Computed values

TmNaS2 in R-3m by PBEsol → density of states within about 0.4 eV of the Fermi level 1.731 states/eV per atom, spin polarisation near the Fermi level -88.86 %, largest spin moment on one atom 1.669 μB
In5CuNi6 in P-6m2, Cd substitutional on In (site 2 of 4), 1 in 15 by BEEF-vdW → density of states within about 0.4 eV of the Fermi level 0.632 states/eV per atom
Pt4SnSe10 in P-3m1, neutral vacant Se site (site 4 of 5), 45-atom cell by rev-vdW-DF2 → density of states within about 0.4 eV of the Fermi level 0.236 states/eV per atom
Al2Ni3Pt4 in C2/m, Co substitutional on Pt (next to 4 Al, 4 Ni and 4 Pt), 1 in 16 by r²SCAN+rVV10 (remark: doubtful: the cells may be in different spin or electronic states, so their differences needn't come from the stated change) → density of states within about 0.4 eV of the Fermi level 0.710 states/eV per atom
HfSc4Mg3 in P4/mmm, neutral vacant Sc site (next to 4 Hf, 4 Mg and 4 Sc), 32-atom cell by r²SCAN → density of states within about 0.4 eV of the Fermi level 1.011 states/eV per atom
Ba2Pt5Ga4 in Fmmm, neutral Ba vacancy, 33-atom cell by HSE06 → density of states within about 0.4 eV of the Fermi level 0.291 states/eV per atom
NiHf5Sb3 in P63/mcm, neutral vacant Ni site, 36-atom cell by PBEsol → density of states within about 0.4 eV of the Fermi level 0.641 states/eV per atom
SnIn3Au3 in R-3 by PBEsol → density of states within about 0.4 eV of the Fermi level 0.391 states/eV per atom